| crystal | space group | system | theory | density of states within about 0.2 eV of the Fermi energy [states/eV per atom] |
|---|---|---|---|---|
| RhCu4Al5 | P4/m | (110) slab, 18.6 Å film | HSE06 | 0.219 |
| ZrPd2Cu | Pmmn | (100) surface, 6.8 Å film | r2SCAN+SOC | 0.314 |
| AgAl3 | P4/nmm | - | TM | 0.358 |
| Ba4Sr2Ca3 | C2/m | (010) slab, 7.0 Å film | PBEsol | 1.762 |
| YSc2Cu | - | thin (110)-oriented layer, about 8 Å thick (on the ordered crystal's own axes) | optB88-vdW | 1.350 |
| Ni2AgSi | P4/mmm | (110) slab, 9.7 Å film | SCAN+rVV10 | 0.378 |
| Sc5SbTe4 | I4/m | (100) slab, 9.2 Å film | HSE06 | 0.489 |
| RuIrNi2Al4 | R-3m | (11-20) slab, 8.3 Å film | PBEsol | 0.448 |